Computed values

In2TeSe (R3m), two-dimensional crystal, 2L / HSE06 (remark: doubtful) / electron affinity: 4.47 eV